DFT results

r2SCAN on r2SCAN+rVV10 geometries gives a C atom (in C4H12HfN2; bonded to 3 H and N; C-N 1.44 Å) of the adsorbed product of the step Hf(NMe2)3* → Hf(NMe2)2* + NMe2* (earlier: Hf(NMe2)4 dissociates at its bond to NMe2) on bare (100) face of TiN (θ = 0.86 nm⁻²) (remark: the program warned about the relaxation's electronic state; the product may have lower forms) a Bader charge of C (ground state) of 0.41 e.
PW6B95-D3(BJ)//ωB97X-D3(BJ) gives the protonolysis reaction WH3Cl3(g) + H2(g) → WH4Cl2(g) + HCl(g) (remark: the same calculation in ωB97M-V missed its lab check on transition metals' reaction enthalpies) a reaction enthalpy at 298 K of 100.8 kJ/mol.
r2SCAN molecular dynamics gives the recoil ejection of AlF from the surface of (100) surface of aluminum, initially bare, with 0.8 fluorine atoms added per square nanometer (outward normal recoil on the AlF moiety as a whole, bridging ligands shared with neighbours included, surface coordination 8 Al-Al/1 F-Al, Al 1.16 Å down from the highest atom, 1.27 nm² surface cell, 0 K, 3.124 eV, one trajectory) a force pulling the AlF back (at 15.23 fs) of 1.25 eV/Å, a force pulling the AlF back (at 30.71 fs) of 0.84 eV/Å, a force pulling the AlF back (at 48.32 fs) of 0.74 eV/Å, a force pulling the AlF back (at 68.95 fs) of 0.86 eV/Å, a force pulling the AlF back (at 90.76 fs) of 0.90 eV/Å and a force pulling the AlF back (at 121.82 fs) of 0.63 eV/Å.
ωB97X-D3(BJ) predicts that the transition state of the gas-phase ligand exchange Ti(N(CH3)2)2Cl2 + Si2H6 → TiH(N(CH3)2)2Cl + SiH3SiH2Cl (singlet pathway) has a Ti-Cl distance (breaking bond) of 2.48 Å, a Ti-Cl Mayer bond order (breaking bond) of 0.54, a Si-H distance (breaking bond) of 1.65 Å, a Si-H Mayer bond order (breaking bond) of 0.44, a Ti-H distance (forming bond) of 1.81 Å and a Ti-H Mayer bond order (forming bond) of 0.43.
DFT (LDA) gives wurtzite AlN doped with 8.33% Y on the cation sites ((0001)-oriented film at -1% epitaxial strain, biaxial, one Al44Y4N48 special quasirandom structure, uniform switching through the hexagonal layered (h-BN-type) phase) (remark: not checked against measurements) a switching barrier of 454.1 meV per formula unit and an energy of the reversed state relative to the start, with the dopants left in place of 0.5 meV per formula unit.
TASK predicts that a Ga dangling bond (backed by three N) with Si in place of the Ga near the interface of HfO2 on GaN(0001) (0.7 Å from the HfO2/Ga-face GaN(0001) interface (interface 1), on the GaN side) (remark: one site in one model; shallow levels aren't counted) has a stable charge with the Fermi level at the VBM of GaN of 2 e and a stable charge with the Fermi level at the CBM of GaN of 0.00 e.
DFT-HSE06 gives a single O vacancy near where noncrystalline Al2O3 meets the (11-20) face of ZnO (at a depth of 2.1 Å in amorphous Al2O3 from interface 1, 3-fold coordinated by Al) (remark: one site in one model; shallow levels aren't counted; a lower structure may be missing) a stable charge across the gap of ZnO of 2 e.
r2SCAN on r2SCAN+rVV10 geometries gives an O atom (in C10H14IrO4; bonded to C and Ir; O-C 1.28 Å, O-Ir 1.99 Å; one of 2 alike) of the adsorbed product of the step O-H* + Ir(acac)3 → O-Ir(acac)2* + Hacac on hydroxylated α-Al2O3(0001), with 15.3 bridging OH per nm² (coverage 0.73 per nm²) (remark: the product may have lower forms) a range of the initial-state O 1s shifts over the like atoms (highest less lowest) of 0.17 eV.